Crystal  Space group  Case  Theory  Density of states within about 0.4 eV of the Fermi energy [states/eV per atom]
Co$_{2}$NiSi$_{6}$  P-3m1  V$_{Si}^{0}$ defect (next to 4 Co), 36-atom supercell  LDA  0.294